- α-cristobalite SiO₂(101) with a single-silanol density of 4.9 nm⁻², band of the twist of SiH2 bonded to I and O (mixed with the rock of SiH2 bonded to I and O; one mode per cell) at the reacting site after the step O-H* + SiH2I2 → O-SiH2I* + HI, 1.6 nm² per periodic cell: PBEsol (remark: not checked against measurements; the product may have lower forms; rough, from few k-points) IR intensity per cell summed over both in-plane directions 9.7 km/mol
- 2×1-reconstructed (100) face of silicon with one hydrogen atom chemisorbed on every dimer atom, band of the antisymmetric C-H stretch of CH3 bonded to Si (6 modes per cell) at the reacting site after the step Si-H* + SiMe3Cl → Si-SiMe3* + HCl, 1.2 nm² per periodic cell: PBEsol (remark: not checked against measurements; the product may have lower forms) out-of-plane IR intensity per cell 8.9 km/mol